{"formula": "amorphous InGaZnO4", "case": "In atom (neighbours O at 2.07, 2.16, 2.18, 2.20 and 2.52 Å; H at 1.86 Å; nearest metal Ga at 3.01 Å; 1.86 Å from the defect) at an O vacancy holding one H (charge -1; as H on metal; the missing O was bonded to 3 In; nearest metals In at 1.9 Å, In at 2.0 Å, In at 2.2 Å, Zn at 3.0 Å and In at 3.1 Å)", "xc": "r2SCAN", "remark": "not checked against measurements; a learned potential made the glass; it may ionize in a larger cell; metals trap two of the electrons, and in HSE06 such forms are almost never as stable as charge +1; without the cell's charged background, about 0.2 eV higher per unit of positive charge; with the core hole its sign may differ", "initial-state contribution to the In 1s binding energy shift from the average over In atoms in the defect-free film [eV]": 0.09, "initial-state contribution to the In 1s binding energy shift, referenced to the same atom with no defect present [eV]": 0.62}